Computed values

Formula	Symmetry	Case	Method	Remark	Result
single Cu atom on freestanding h-BN monolayer with a 21.8° tilt grain boundary of pentagon-heptagon (5-7) pairs containing N-N bonds	-	-	rev-vdW-DF2 on r2SCAN+rVV10 geometries	the same calculation in r2SCAN+rVV10 missed its lab check	adsorption energy at the most stable site, relative to the isolated atom (positive = bound) 0.52 eV; penetration transition-state energy vs. free atom 1.45 eV; energy change from an adatom on the pristine sheet to the most stable site -0.17 eV; energy difference between the penetration transition state and an adatom on the pristine sheet, positive if the transition state is higher 1.80 eV
gaseous SiH2(SMe2)	-	name: (dimethyl sulfide)dihydridosilicon	ωB97M-V//ωB97X-D3(BJ)	-	Si 3p character of the excess-electron orbital in the fragmented anion 98 %; RMS radius of the excess-electron orbital in the fragmented anion 2.0 Å
diamond cubic Si	Fd-3m	complex formed by a monovacancy and substitutional Sb, charge -2, spin 1/2, about D3d symmetry, nucleus: Si with 4 Si at 2.34 to 2.37 Å, 2.34 Å from the atom with the most spin, mean of 12 alike	DD-PBE0 on HSE06 geometries	probably depends on the cell's size; sensitive to the k-mesh	net unpaired spin inside the atomic Voronoi polyhedron 0.004 electrons
ring cleavage of cyclo[CHCHCHCHCHCHCHCH]* to give CHCHCHCHCHCHCHCH* on the (111) facet of Cu	-	-	harmonic transition-state theory on RPBE//rev-vdW-DF2	only an estimate, as no saddle converged; the reactant is unbound in this method, so this means little	log10 of the rate constant of the forward reaction in s⁻¹ at 200 °C -8.1; log10 of the rate constant of the forward reaction in s⁻¹ at 300 °C -4.4; log10 of the rate constant of the forward reaction in s⁻¹ at 400 °C -1.7
C	Fd-3m	substitutional H	r2SCAN with HSE06 band edges	an unsure finite-size correction; the host's gap may be too narrow; this method missed its lab check	charge-state transition level (-2/-1) referenced to the VBM 4.50 eV; charge-state transition level (-2/-1) under the CBM 0.80 eV
aqueous-phase [WOF4(H2O)]	-	distorted octahedral, S = 0	ωB97M-V/SMD//B3LYP-D4 with no outer waters	-	IAO partial charge of W 2.35 e; mean partial charge per fluorine ligand in the intrinsic atomic orbital basis -0.50 e; IAO charge on the oxo ligand -0.53 e; IAO charge on the water ligand 0.16 e; most positive IAO partial charge among the hydrogen atoms 0.449 e
the reaction WH2Cp2* + H* → WHCp2* + H2* on W(110)	-	-	rev-vdW-DF2	this method missed its lab check; the barrier may be far too high, as the path may not begin at the reactant's lowest pose	energy barrier measured from the isolated adsorbed reactants 5.50 eV
loss of one H atom from adsorbed CH2NCH to the Ni/Si-terminated NiSi(111) surface, leaving CH2NC* and H*	-	-	rev-vdW-DF2	not checked against measurements	ΔE_rxn (species adsorbed separately) 0.12 eV
bimolecular gas-phase addition step HCl + MoOCl4 → Mo(OH)Cl5	-	-	transition-state theory with Eckart tunneling on ωB97M-V//ωB97X-D3(BJ)	not checked against measurements; may be far slower at low pressure	log₁₀ of the rate coefficient in cm³ molecule⁻¹ s⁻¹ at 100 °C in the high-pressure limit -30.2; log₁₀ of the rate coefficient in cm³ molecule⁻¹ s⁻¹ at 200 °C in the high-pressure limit -26.6; log₁₀ of the rate coefficient in cm³ molecule⁻¹ s⁻¹ at 300 °C in the high-pressure limit -24.3; log₁₀ of the rate coefficient in cm³ molecule⁻¹ s⁻¹ at 400 °C in the high-pressure limit -22.6
second intermediate along the pathway by which HF breaks the Si–O bond of Si(OSiH3)F2-OSiH3 (a cluster representing SiO2) in water	-	6 further explicit waters, etchant at 1 mol/L, associative path; at this point: adduct	ωB97M-V/SMD//B3LYP-D4	-	Wiberg bond index of the Si–O bond to the leaving group 0.52; intrinsic atomic orbital partial charge on the central silicon atom 1.92 e; IAO atomic charge on the departing O atom -0.98 e
amorphous indium gallium zinc oxide with an atomic ratio of In:Ga:Zn = 2:2:1	-	O atom (bonded to 1 In, 1 Ga and 1 Zn; to 2 In, 1 Ga and 1 Zn without the defect; 3.75 Å from the defect) at interstitial H (charge +1; as a hydroxyl; nearest metals Ga at 2.3 Å, Ga at 2.4 Å, Ga at 2.6 Å, Zn at 2.7 Å and In at 2.7 Å)	r2SCAN	not checked against measurements; a learned potential made the glass; without the cell's charged background, about 0.2 eV higher per unit of positive charge; with the core hole its sign may differ	O 1s binding energy shift in the initial-state approximation, relative to the O mean in the pristine film -0.24 eV; initial-state O 1s core-level shift (CLS) from the same atom's binding energy in the pristine structure -0.01 eV
isolated Ar atom on free-standing pristine single-layer 1H-WS2	-	TS geometry for crossing the membrane	r2SCAN+rVV10	-	calculated Γ-point band gap (81-atom sheet supercell) 0.74 eV
Ti-alloyed polar Pca2₁ ZrO2 with Ti on 12.5% of cation sites	-	(001) film, +2% biaxial strain, one Zr28Ti4O64 SQS	r2SCAN+rVV10	the polar phase is strongly distorted	ECN of Ti 5.4; average bond length lav of Ti 1.969 Å; ECN of Zr 6.3; average bond length lav of Zr 2.137 Å; ECN of O 3.1; average bond length lav of O 2.111 Å
reaction TiBr4(g) + SiCl4(g) + 4 H2(g) → TiSi(s) + 4 HBr(g) + 4 HCl(g)	-	-	CCSD(T) with measured sublimation enthalpies and rev-vdW-DF2's formation energy of the solid	-	heat of reaction at 298 K (ΔH) 5.67 eV
Si2H6/m-ZrO2(-111) adsorption system, fluorinated surface with 18.0 fluorine atoms/nm²	-	molecularly adsorbed at 0.75 per nm²	r2SCAN+rVV10	the surface is metastable, as it has a lower form; some Bader basins are ill defined	Bader charge on the adsorbate (net, positive for electron loss) 0.09 e
Mg solute at the Σ3 (112)[1-10] STGB in fcc Rh	-	one segregated atom for every 0.71 nm² of boundary	RPBE	the same calculation in r2SCAN missed its lab check	E_seg at the most favorable segregation site, relative to a substitutional site in bulk Rh (negative if bound) -0.20 eV
amorphous phase of Rh65C35	-	quenched from the melt	r2SCAN on PBEsol geometries	some light atoms bonded to each other; a learned potential made the glass	density of states at the Fermi level 0.63 states/(eV atom)
pristine Mo(110)	-	one impact of a neutral 15 eV Ar atom, normally incident on a substrate at 0 K, aimed 0.1 Å off the center of the widest hollow among the outermost atoms, along a line 1.56 and 1.72 Å from two top-layer molybdenum atoms, depths from the outermost substrate atom, negative on the vacuum side	r2SCAN molecular dynamics	one trajectory, not a mean	PE gain (t = 187.1 fs) 6.51 eV
a free-standing (001) film of 6 cation layers cut from θ (C2/m) Al2O3	-	indexed on a 11.8 × 2.9 × 5.6 Å cell, 2×1 cell, with 2 HF taken up on each face per 34 Å² cell	r2SCAN+rVV10	not checked against measurements	Δd_1,2/d_bulk (cation layers counted from the surface, average of both surfaces) 0.0 %; Δd_2,3/d_bulk (cation layers counted from the surface, average of both surfaces) 0.1 %; Δd_3,4/d_bulk (cation layers counted from the surface, average of both surfaces) 0.0 %
AlN(11-20) surface without adsorbates	-	reaction In (adatom) + Al (top layer) → In (top layer) + Al (adatom) (incorporation of an adatom), surface supercell of 1.07 nm²	r2SCAN+rVV10	-	average distance from the In adatom to its bonded host neighbors 2.89 Å; avg. In-host bond distance (top-layer site) 2.34 Å
gaseous trimethylphosphine (PMe3)	-	P atom (bonded to 3 C), isolated molecule	RPBE ΔSCF on r2SCAN+rVV10 geometries	-	P 2p3/2 BE (vs. E_vac, one-point calibration to experiment) 135.82 eV; P 2p3/2 XPS peak shift in binding energy, referenced to P with 3 bonded H neighbours in PH3 vapour -1.22 eV
self-trapped hole center in the peroxide configuration (q = +2) in amorphous In-Ga-Zn oxide (3:2:1 cation ratio)	-	within a few Å of a VBM O site, initial bond lengths: O–Zn 1.90 Å, O–In 2.08 and 2.10 Å	HSE06	a learned potential made the glass; not checked against measurements, and a related check on crystals missed; a single hole may be bound too weakly; one site in one model	correlation energy U -0.57 eV
an extra Cu atom in amorphous Ta3N5	-	charge +2, mean over cells	r2SCAN	a learned potential made the glass; charge or spin leaves the guest in some cells	Bader charge of Cu at the transition state of migration 0.72 e; total spin magnetic moment at the top of the migration barrier 1 μ_B; distance from Cu to its nearest atom at the transition state of migration 1.89 Å; host strain energy at the saddle point of the hop 1.88 eV
an adlayer of atomic N on Al-terminated γ-TiAl(110)	-	1.37 nm² cell	rev-vdW-DF2	not checked against measurements; lies above a mixture of thinner and denser layers in rev-vdW-DF2	E_form per adsorbate (mean, 4.4 nm⁻², N2(g) reference) -1.80 eV
molybdenite (MoS2)	P6_3/mmc	Co incorporated on the Mo sublattice	r2SCAN+rVV10 with HSE06 band edges	such peaks were too low in GaN; this method missed its lab check on levels	peak emission energy Eem for electron capture at charge 0 (if radiative) 0.69 eV
Si4O5N2 on Si(001)	-	Si dangling bond (backed by three Si, a model of the Pb1 centre) with P in place of the Si near the interface, 1.1 Å into the Si from interface 2	HSE06	one site in one model	net magnetic moment (spin only) in charge state +1 1 μ_B; nearest-neighbour distance of the P atom (P–Si), q = +1 2.246 Å; IAO charge of the P atom, charge state +1 -0.13 e; largest local magnetic moment by Hirshfeld analysis, on P, charge state +1 0.63 μ_B
bare MgO(100)	-	surface Mg atom (bonded to 5 O, and to F of the adsorbate; level with the adsorbate-free surface's top heavy atom; one of 4 alike) beside intact adsorbed SiF4, coverage 0.71 per nm²	r2SCAN on r2SCAN+rVV10 geometries	-	Bader charge on Mg in the ground state 1.68 e; final-state partial charge on Mg from Bader analysis, including the charge of the core hole 2.29 e
amorphous indium gallium zinc oxide with an atomic ratio of In:Ga:Zn = 4:1:1	-	Zn atom (neighbours O at 2.03, 2.06, 2.11 and 2.12 Å; H at 1.77 Å; nearest metal In at 2.99 Å; 1.77 Å from the defect) at interstitial H (charge -1; as H on metal; nearest metals Zn at 1.8 Å, In at 1.8 Å, In at 2.8 Å, Ga at 2.9 Å and In at 3.0 Å)	LAK on r2SCAN geometries	such values missed their lab check; a learned potential made the glass; usually not the lowest form at this charge	nuclear quadrupole coupling constant C_Q of ⁶⁷Zn 18.3 MHz; quadrupolar asymmetry parameter ηQ 0.47
rutile-structured TiO2	-	(111) film clamped to the lattice of MoO2, space group C2/c, the ideal rutile cell's axes a ≤ b, single domain at 0 K and fixed strain	PBEsol	the same calculation in r2SCAN+rVV10 missed its lab check; undoped rutile TiO2 comes out much too soft	large-signal out-of-plane permittivity over ±1 MV/cm 122; induced polarization along the film normal at E = 1 MV/cm 10.67 μC cm⁻²; out-of-plane energy storage density at 1 MV/cm 5.24 J/cm³
gas-phase dissociation of the weakly bound complex SbCl3(NH3)⁻ into SbCl2(NH3) and Cl⁻	-	-	ωB97M-V//ωB97X-D3(BJ)	not checked against measurements	fragmentation energy at 0 K 1.53 eV
atomic helium (one atom) on a freestanding monolayer h-BN nanosheet with a single N-site vacancy	-	the relaxed defect's two sides differ, and one is called the upper, in its physisorption well on the upper side	HSE06-D3(BJ) on r2SCAN+rVV10 geometries	-	total spin moment Ms 1 μ_B; calculated Γ-point band gap (71-atom sheet supercell) 1.85 eV
reaction Cu(cyclo[CH2CH2CHCHCH2CHCHCH])(hfac)* → Cu(hfac)* + cyclo[CH2CH2CHCHCH2CHCHCH]* on Al-terminated θ-CuAl2(001)	-	hfac: hexafluoroacetylacetonate	harmonic transition-state theory on rev-vdW-DF2	this method missed its lab check on barriers; the saddle has no imaginary mode on a rigid slab; further bonds break past the saddle	log10 of the reverse rate constant in s⁻¹ at 300 °C, per site at unit coverages -3.9